Computed values

Compound, System, Method, Remark, Energy of the crystal that it was cut from relative to the bulk monoclinic (P21/c) phase [meV per cation]
"freestanding Hf0.5Zr0.5O2 membrane with (101) faces and 5 cation layers, derived from the tetragonal P42/nmc polymorph", "indexed on a 3.6 × 3.6 × 5.2 Å cell, Hf and Zr in alternate planes, with 4 H2O taken up on each face per 45 Å² cell", PBEsol on r2SCAN+rVV10 geometries, not checked against measurements, 106.6
unsupported (100) nanosheet comprising 4 cationic layers of orthorhombic Pca21-ZrO2, "polar axis c, bare", one-shot HSE06 on r2SCAN+rVV10 orbitals and geometries, not checked against measurements, 62.4
a free-standing (101) film of 2 cation layers cut from tetragonal (P42/nmc) HfO2, "indexed on a 3.6 × 3.6 × 5.2 Å cell, with 4 × (O replaced by 2 F) on each face per 45 Å² cell", one-shot HSE06 on r2SCAN+rVV10 orbitals and geometries, not checked against measurements, 155.5